Computed values

ZrSc2Ba3S9 in P-3m1
functional: r2SCAN
volume: 25 Å³ per atom

ScB2C2 in I4/mcm
functional: PET-MAD-S 1.6 (machine-learned potential)
volume: 9 Å³ per atom

Pd2Nb3 in I4/mmm, +1.5% biaxial strain in the (001) plane
functional: r2SCAN
average DOS within approximately ±0.2 eV of the Fermi level: 0.791 states/eV per atom
E_strained − E_unstrained: 8.150 meV atom⁻¹
direction-averaged in-plane stress σip (positive for tension): 5.009 GPa

AuCaF5 in P-1, +0.5% biaxial strain in the (001) plane
functional: SevenNet-l3i5 (machine-learned potential)
volume: 18 Å³ per atom

PdCo3Ni2 in P-6m2, -0.5% biaxial strain in the (11-20) plane
functional: PBEsol
average DOS within approximately ±0.2 eV of the Fermi level: 1.032 states/eV per atom
DOS spin polarization near EF: -68.76 %
maximum local spin moment: 1.804 μ_B
E_strained − E_unstrained: 0.714 meV atom⁻¹
direction-averaged in-plane stress σip (positive for tension): -2.052 GPa

AlCu in Pm-3m, +0.8% biaxial strain in the (001) plane
functional: rSCAN
average DOS within approximately ±0.2 eV of the Fermi level: 0.281 states/eV per atom
avg. Fermi velocity vF: 9.007 10⁵ m/s

In2BaP2 in P63/mmc
functional: evGW@r²SCAN
calculated band gap Eg: 0.7 eV

TlGaMgSe2Te2 in C2, +1.5% shear strain between [001] and [010]
functional: LDA
calculated smallest direct gap: 0.534 eV

Zr2LuN3 in I4/mmm
functional: PBEsol
elastic constant C33: 512.0 GPa
elastic constant C44: 149.0 GPa
unscreened plasma energy averaged over polarisation directions: 6.708 eV
ωp (basal plane): 7.250 eV
unscreened plasma frequency along c: 5.463 eV
directionally averaged resistivity–mean free path product: 10.21 10⁻¹⁶ Ω m²

SiGeO4 in Cc
functional: HSE06
calculated band gap Eg: 6.6 eV

MnSiO3 in R-3, +0.8% biaxial strain in the (0001) plane
functional: HISS
calculated band gap Eg: 6.5 eV

Mg2CdTe3 in Imm2
functional: PBEsol
volume: 34 Å³ per atom

As2Te5 in Fdd2
functional: LDA
ΔHf: 0.2 eV per atom

tetragonal SiS2
functional: HSE06
calculated band gap Eg: 4.2 eV

AuLa2Si in Amm2
functional: r2SCAN
ΔHf: -0.8 eV per atom

CuAu-ordered GaAlN2
functional: PET-MAD-S 1.6 (machine-learned potential)
directionally averaged lattice thermal conductivity κL at room temperature: 145.2 W/(m·K)
phonon thermal conductivity κph in the plane normal to c at room temperature: 159.6 W/(m·K)
lattice thermal conductivity in the c direction at room temperature: 116.2 W/(m·K)
average lattice thermal conductivity of the isotopically pure crystal at room temperature: 155.2 W/(m·K)

Cu3Rh2IrMg6 in C2/m
functional: PBEsol
calculated band gap Eg: 0.0 eV

Ti2TaMo3 in P4mm
functional: EAM (force field)
bulk modulus B0: 189 GPa

Ba6Se3Te2S in C2/m
functional: MS2
remark: doubtful: it includes the strain energy of another functional's geometry
E_mix (ref. Ba2SeTe and Ba2SeS, both P4/mmm): 0.961 meV atom⁻¹

Sr2GeO4 in I4/mmm
functional: HSEsol
calculated smallest direct gap: 4.856 eV

InSnCu2Au2 in I4mm
functional: r2SCAN
calculated band gap Eg: 0.0 eV

BiTl2YSe4 in P2/m
functional: LAK
ΔHf: -1.0 eV per atom

AlSiTe3 in P-31m
functional: r²SCAN+rVV10
ΔHf: -0.3 eV per atom

CoIr2Ru2 in Immm
functional: optB88-vdW
net magnetic moment μ: 0.1 μ_B/atom

BiCa2K2As in P4mm
functional: MACE-MPA-0+D3(BJ) (machine-learned potential)
bulk modulus B0: 27 GPa

CaGeF6 in Fm-3m
functional: PBEsol
remark: without LO-TO splitting
maximum zone-center phonon frequency (no LO-TO splitting): 648 cm^-1

HfTiCoNi in Amm2
functional: r²SCAN+rVV10
calculated band gap Eg: 0.0 eV

Cd3MgSeTe3 in Amm2
functional: evGW@r²SCAN
calculated band gap Eg: 2.0 eV

Sn2Ca in P-3m1
functional: LDA
volume: 28 Å³ per atom

Au2MgSrSi2 in P-3m1
functional: PET-OMat-S (machine-learned potential)
elastic constant C44: 25.50 GPa
Poisson's ratio (Voigt–Reuss–Hill average): 0.300
longitudinal wave speed cL in a polycrystal: 3.888 km/s
speed of sound (shear waves, polycrystal): 2.079 km/s
elastic Debye temperature θD: 252.0 K

C40 MoSi2, -1.2% biaxial strain in the (10-10) plane
functional: PBEsol
lowest q = 0 optical phonon frequency ν_opt (minus sign if imaginary): 194.9 cm^-1

GaFe3Si2 in P6/mmm, +1.6% biaxial strain in the (0001) plane
functional: TM
net magnetic moment μ: 0.0 μ_B/atom